First-principles data

When the (10-10) face of PdNiSi (space group P-62m, #189) (5.3 Å thick film) is calculated with r2SCAN, the work function φ is 4.7 eV.
When the (010) surface of NiCu2 (space group Immm) (8.8 Å film) is calculated with PBEsol, the work function φ is 4.9 eV.
We ran r2SCAN on a 2D slab of C and found that its work function φ is 4.3 eV.
When the (100) surface of PtIrGeSi (space group Pmn21) (5.4 Å film) is calculated with PBE, the work function φ is 4.8 eV.
When the (110) face of L10 NiFe (8.7 Å thick film) is calculated with PBEsol, the work function φ is 4.7 eV.
We ran PBE on the (100) face of RuPdGe2 (space group P21, #4) (9.7 Å thick film) and found that its work function φ is 4.4 eV.
We ran rev-vdW-DF2 on a film, in (311) orientation, of Au (about 9 Å thick, with aluminum in place of the outermost gold) and found that its work function φ is 4.8 eV.
When a 2D slab of Ta3Se5S is calculated with PBE, the work function φ is 5.4 eV.